## an O vacancy near the interface of SiO2 on 4H-SiC(1-100), 3.1 Å into the amorphous SiO2 from interface 1, at a site bonded to 2 Si
hybrid DFT (HSE06) results
remark: one site in one model; shallow levels aren't counted
stable charge state across the 4H-SiC band gap: 0.00 e